First-principles data

r2SCAN meta-GGA run on Ni2NbPO7 (Cm) (remark: not the ground state; doubtful) finished: hole conductivity effective mass (directional harmonic mean) = 6.575 m₀
r2SCAN meta-GGA run on ordered Cs0.2Rb0.8I0.4Cl0.6 (Immm, orthorhombic) (remark: doubtful) finished: hole conductivity effective mass (directional harmonic mean) = 1.590 m₀
r²SCAN+D3(BJ)-ATM run on ordered Al0.25Ga0.75O (C2, monoclinic) (remark: doubtful) finished: hole conductivity effective mass (directional harmonic mean) = 0.749 m₀
vdW-DF3-opt2 run on ordered In0.75Al0.25P0.625As0.375 (Cm, monoclinic) finished: hole conductivity effective mass (directional harmonic mean) = 0.115 m₀
DFT (PBEsol) run on BiCo2GaNb2 (I-42d, tetragonal) finished: hole conductivity effective mass (directional harmonic mean) = 0.684 m₀, GH = 81.12 GPa, Young's modulus E in the Hill approximation = 209.4 GPa, elastic stiffness c11 = 297.8 GPa, elastic stiffness c12 = 103.7 GPa, elastic stiffness c13 = 101.1 GPa
DFT (PBEsol) run on K3SbTe3 (R3m, rhombohedral) finished: hole conductivity effective mass (directional harmonic mean) = 0.688 m₀, GH = 7.43 GPa, Young's modulus E in the Hill approximation = 18.86 GPa, elastic stiffness c11 = 21.35 GPa, elastic stiffness c12 = 5.73 GPa
r2SCAN meta-GGA run on Ag3KSe4Sn (P-43m, cubic) finished: hole conductivity effective mass (directional harmonic mean) = 0.788 m₀
OFR2 run on Mg2Zn3O5 (I-4m2) finished: hole conductivity effective mass (directional harmonic mean) = 0.923 m₀
DFT-LDA run on AgCaSe4SrY (P2/m, monoclinic) finished: hole conductivity effective mass (directional harmonic mean) = 0.474 m₀, mixing energy relative to Ca2YAgSe4 and Sr2YAgSe4 in the P2/m structure = -5.969 meV atom⁻¹
DFT (PBEsol) run on LaLiSTe (R-3m, rhombohedral) finished: hole conductivity effective mass (directional harmonic mean) = 0.867 m₀, GH = 20.11 GPa, Young's modulus E in the Hill approximation = 52.52 GPa, elastic stiffness c11 = 73.27 GPa, elastic stiffness c12 = 38.30 GPa
r2SCAN meta-GGA run on AsHSrZn (P3m1, trigonal) finished: hole conductivity effective mass (directional harmonic mean) = 0.430 m₀
r2SCAN meta-GGA run on ordered Ba0.8Ca0.2Se (I4/mmm, tetragonal) finished: hole conductivity effective mass (directional harmonic mean) = 0.559 m₀
OFR2 run on CdSbO2Cl (P21/m) finished: hole conductivity effective mass (directional harmonic mean) = 1.172 m₀
MS1 run on BaBr2F2Pb (P4mm, tetragonal) (remark: doubtful) finished: hole conductivity effective mass (directional harmonic mean) = 2.153 m₀
MS-PBEl run on O4Pb3Zn (Pmm2, orthorhombic) (remark: doubtful) finished: hole conductivity effective mass (directional harmonic mean) = 1.416 m₀
DFT-LDA run on Cd3ZnTe4 (R3m) finished: hole conductivity effective mass (directional harmonic mean) = 0.118 m₀
HSE12+SOC run on ordered Cd0.25Hg0.75Se0.25S0.5Te0.25 (Cm, monoclinic) finished: hole conductivity effective mass (directional harmonic mean) = 0.119 m₀, mixing energy relative to CdHg3Se3Te and CdHg3S3Te in the R3m structure = 2.674 meV atom⁻¹
rVV10 run on ordered GeS0.5Te0.5Se (Cm, monoclinic) (remark: doubtful: the gap is so narrow that the bands may be inverted) finished: hole conductivity effective mass (directional harmonic mean) = 1.470 m₀
r2SCAN meta-GGA run on F6MgTi (Fm-3m, cubic) (remark: doubtful) finished: hole conductivity effective mass (directional harmonic mean) = 3.092 m₀
GLLB-SC run on ZnGePSb (Cc) finished: hole conductivity effective mass (directional harmonic mean) = 0.114 m₀
PBEsol+U run on CoIO6Sr (P312, trigonal) finished: hole conductivity effective mass (directional harmonic mean) = 2.712 m₀
r2SCAN meta-GGA run on FLaTe (P6_3/mmc, hexagonal) finished: hole conductivity effective mass (directional harmonic mean) = 0.445 m₀
DFT (PBEsol) run on BeCdO4Zn2 (R3m, rhombohedral) finished: hole conductivity effective mass (directional harmonic mean) = 0.490 m₀
DFT-LDA run on H6LaRh (R-3m, rhombohedral) finished: hole conductivity effective mass (directional harmonic mean) = 0.384 m₀, GH = 50.40 GPa, Young's modulus E in the Hill approximation = 124.0 GPa, elastic stiffness c11 = 161.3 GPa, elastic stiffness c12 = 43.04 GPa